Simulation summary

optB88-vdW predicts that tetragonal CuHgTa (P4/nmm) (on the lattice of TaAgCu) has a density of states within about 0.2 eV of the Fermi level of 0.515 states/eV per atom.
r2SCAN-L predicts that LiSe2 (Pa-3) has a volume of 22 Å³/atom.
HSE06 hybrid DFT gives orthorhombic BaIn6Mg2Sr (C222) (-1.5% biaxial strain in the (001) plane) a theoretical band gap of 0.0 eV.
SevenNet-l3i5+D3(BJ) (machine-learned potential) gives tetragonal O10Sr4Zr3 (I4/mmm) (remark: without LO-TO splitting) a highest zone-center phonon frequency of 747 cm-1.
HSE06+BSE predicts that SiGeO4 (I-4) (+5.4% shear strain between [100] and [001]) has a binding energy of the lowest direct exciton of 1.473 eV and a refractive index at 589 nm with excitons of 1.643.
DFT-LDA gives D019 Fe3Ge a net magnetic moment of 1.2 μB/atom. Experimentally, it has a saturation moment per atom of 1.65 μB (hexagonal D0_19 (ε), 0 K).
SevenNet-0 (machine-learned potential) predicts that CdSr2PtO5 (Immm) has a volume of 15 Å³/atom.
HSE06 hybrid DFT predicts that CuAl2O4 (Fd-3m) (+0.5% uniaxial strain along [111]) (remark: doubtful: the run may have ended in a false, metastable or unconverged electronic or spin state) has a theoretical band gap of 0.0 eV.
AM05 predicts that trigonal Al3Ni2Rh (P3m1) has a density of states within about 0.2 eV of the Fermi level of 0.580 states/eV per atom.
r2SCAN meta-GGA gives PbMg2Se2Te (Immm) (+1.5% uniaxial strain along [001]) a mean electron effective mass of 0.32 m_e.
GGA-PBEsol gives Cd3CaO4 (Cmmm) a shear modulus (Hill average) of 53.72 GPa, a Young's modulus (Hill average) of 142.5 GPa, a Poisson's ratio (Hill average) of 0.326, a longitudinal speed of sound in a polycrystal of 5.464 km/s and a transverse speed of sound in a polycrystal of 2.776 km/s.
r2SCAN meta-GGA predicts that monoclinic HfN4TiZr2 (C2) has a volume of 11 Å³/atom.
r2SCAN+D3(BJ) gives triclinic C10H18Br2N4S2Sn (P-1) (remark: without LO-TO splitting) a highest zone-center phonon frequency of 3443 cm-1.
HSE06 hybrid DFT gives hexagonal CsIrS2 (P63/mmc) a mean electron effective mass of 0.38 m_e.
vdW-DF-cx gives monoclinic yttrium arsenate (P21/c) a mean electron effective mass of 0.46 m_e.
r2SCAN meta-GGA predicts that cubic CoRuV6 (Pm-3) (+0.5% uniaxial strain along [001]) has a volume of 13 Å³/atom.
r2SCAN meta-GGA gives Zr2VNi3 (R-3m) a volume of 14 Å³/atom.
r2SCAN+rVV10 gives orthorhombic germanium monosulfide (Pnma) (+3.6% shear strain between [100] and [010]) a mean distance to the nearest neighbour of 2.422 Å, a shortest distance from S to its first shell of neighbours of 2.422 Å and a longest distance from S to its first shell of neighbours of 2.435 Å.
HSE12s predicts that Sr6In2O (Fm-3m) (-1% uniaxial strain along [111]) has a volume of 34 Å³/atom.
SevenNet-0 (machine-learned potential) gives Nb2Cr2CN2 (Imm2) (remark: without LO-TO splitting) a highest zone-center phonon frequency of 562 cm-1.
r2SCAN meta-GGA predicts that orthorhombic CGeSiSn (I212121) (+2% uniaxial strain along [010]) has a mean electron effective mass of 0.41 m_e.
r2SCAN+D3(BJ) gives monoclinic C4H2N4S4 (C2/c) (at 4.5 GPa) (remark: doubtful) a hole mass (harmonic mean over directions) of 2.228 m_e.
r2SCAN meta-GGA gives Li2ZnSiS2Te2 (C2) an onset of strong absorption (10 per μm) of 3.055 eV, a reflectance at 589 nm of 21.32 %, a refractive index at 589 nm of 2.716, an extinction coefficient at 589 nm of 0.001, a refractive index at 193 nm of 2.432 and an extinction coefficient at 193 nm of 1.677.
GGA-PBEsol predicts that orthorhombic K3NaS2Se2Zr (Cmm2) has a bulk modulus of 8 GPa.